Formula & Symmetry & System & Functional & Remark & Result \\
\hline
AlMe2F adsorbed on bare Cu(111) & - & coverage 1.14 per nm², intact & r²SCAN+rVV10 & - & sum of the net atomic Bader charges over the adsorbate -0.01 e; work function shift upon adsorption -0.08 eV \\
amorphous mixed oxide of indium, gallium and zinc in the atomic proportions 1:3:6 & - & O atom (bonded to 1 Ga and 2 Zn; 3.24 Å from the defect) at interstitial H (charge +1; as a hydroxyl; nearest metals Zn at 2.5 Å, Zn at 2.5 Å, Zn at 2.5 Å, In at 2.6 Å and Zn at 3.1 Å) & LAK on r²SCAN geometries & such values missed their lab check; a learned potential made the glass & C_Q (e²qQ/h) of ¹⁷O 4.87 MHz \\
bilayer of H-MoSTe (S-Mo-Te from the bottom) on WSe2 in AbA AbA stacking & - & registry given bottom first, anions in caps, strained to a shared lattice constant a & optB86b-vdW & not checked against measurements & dipole potential step (upper vacuum relative to lower vacuum) 1370.7 mV \\
β-SiC & - & Cl-on-C substitution, global-minimum configuration found for each charge state & DD-r²SCAN & not checked against measurements & charge-state transition level (+3/+2) referenced to the VBM 1.70 eV; pressure coefficient of ε(+3/+2) − E$_{V}$ 1 meV/GPa; pressure coefficient of E$_{C}$ − ε(+3/+2) -3 meV/GPa \\
Al$_{0.67}$Sc$_{0.33}$N, layered hexagonal, buckling suppressed by constraint, Ga dopant on 25% of cation sites & - & fully relaxed, single Al$_{20}$Sc$_{16}$Ga$_{12}$N$_{48}$ SQS & r²SCAN+rVV10 & - & effective coordination number of N 4.4; mean N bond length 2.024 Å \\
β-Si$_{3}$N$_{4}$ & - & Hf-on-Si substitution, neutral charge state & HSE06 (partly with r²SCAN force constants) + T-matrix & not checked against measurements; this method makes the pure crystal's conductivity far too high & phonon-scattering resonance frequency f$_{res}$ 2.7 THz \\
wurtzite CoO(0001) with 5.7 bridging OH per nm² (a model of cobalt's native oxide) & - & reaction O-H* + Hf(NMe2)4 → O-Hf(NMe2)3* + HNMe2 (Hf(NMe2)4 = tetrakis(dimethylamido)hafnium) at a full inhibitor layer of butanethiol (bound by BuSH + OH* → C4H9S* + H2O; 5.7 per nm²), less one molecule per cell,, 1.40 nm² cell, gas at 10 Pa & transition-state theory on optB88-vdW//r²SCAN+rVV10 & not checked against measurements; from a constrained structure, not a true saddle; this method nearly closes the oxide's gap; with estimated vibrations & Arrhenius activation energy of the reaction from the adsorbed state at 250 °C 3.69 eV; log10 of the first-order rate constant for reaction of the adsorbed species, in s⁻¹, at 250 °C -25.6; log10 of the reactive sticking coefficient at 250 °C -38.5 \\
amorphous mixed oxide of indium, gallium and zinc in the atomic proportions 1:1:2 & - & O atom (bonded to 2 Ga and 1 Zn; to 1 In and 2 Ga without the defect; 2.88 Å from the defect) at interstitial H (charge -1; as a hydroxyl; nearest metals In at 2.5 Å, In at 2.6 Å, Zn at 2.6 Å, Zn at 2.8 Å and In at 2.9 Å) & LAK on r²SCAN geometries & such values missed their lab check; a learned potential made the glass; metals trap two of the electrons, and in HSE06 such forms are almost never as stable as charge +1; the sign means little, as η is near 1 & C_Q (e²qQ/h) of ¹⁷O -4.31 MHz \\
Pd$_{2}$Si & P-62m & Pd antisite on the Si site, site point group -62m, Wyckoff multiplicity 1 & PBEsol + dilute-defect thermodynamics & not checked against measurements; the crystal distorts easily, so it may depend on the cell & apparent activation energy of defect formation at 300 °C in the perfectly stoichiometric compound 3.63 eV; E$_{f}$^eff (300 °C, 0.2 at.% excess Pd) 1.86 eV; E$_{f}$^eff (300 °C, 0.2 at.% excess Si) 4.83 eV \\
H interstitial at the interface of coherently strained Si$_{0.75}$Ge$_{0.25}$ on Si(001) & - & d = 4.1 Å into Si from interface 1, 2-fold Si coordination for q = +1, 1-fold for q = -1 & TASK & one site in one model; a metastable level in HSE06; its depth differs with its charge; the same calculation in HSE06 missed its lab check & (+1/0) charge transition level above the VBM of Si$_{0.75}$Ge$_{0.25}$ 0.47 eV \\
amorphous SiO2 with 1.4 free OH per nm² & - & etch step (*O)2SiF2 + H2O(g) → (*O)SiF2(OH) + *OH (H2O breaking the Si-O back bond; once the site has reacted with 1 HF), at the Si that starts bonded to F at 1.58, F at 1.58, O at 1.59 and O at 1.60 Å, whose 1.60 Å bond breaks, 1.45 nm² cell & HSE06-D3(BJ)//r²SCAN+rVV10 & not checked against measurements; one patch of a glass that a learned potential made; one site of one small amorphous model; the surface is metastable, as it has a lower form & adsorption energy of the pre-reaction complex (negative if exothermic) -0.35 eV; energy of the product state with respect to the non-interacting reactants -0.06 eV; energy change on forming the product from the separated reactants at the most favourable site identified -0.53 eV \\
hydrogen interstitial (H_i) in a-In-Ga-Zn-O with In:Ga:Zn = 2:1:2 & - & independent structural model 5 with 161 atoms & DD-PBE0 + transition-state theory with r²SCAN prefactors & a learned potential made the glass; the activation energy is too high, to judge by measurements & log10 of the defect diffusion coefficient in cm²/s for charge state +1 at 100 °C -20.5; log10 of the defect diffusion coefficient in cm²/s for charge state +1 at 200 °C -16.5; log10 of the defect diffusion coefficient in cm²/s for charge state +1 at 300 °C -13.9; log10 of the defect diffusion coefficient in cm²/s for charge state +1 at 400 °C -12.0 \\